Compound	Symmetry	Case	Method	Calculated bandgap energy [eV]	measured
MgPbSSe	R3m	-2.4% biaxial strain in the (11-20) plane	GGA-PBEsol	0.58	-
rocksalt stannous telluride	Fm-3m	-	PBE+SOC	0.18	band gap = 0.3 eV (0 K)
CdHgSSe	P3m1	under biaxial strain of -3% in the (0001) plane	GGA-PBE	0.00	-
HfSSe	P3m1	-	PBE0@PBE	2.00	-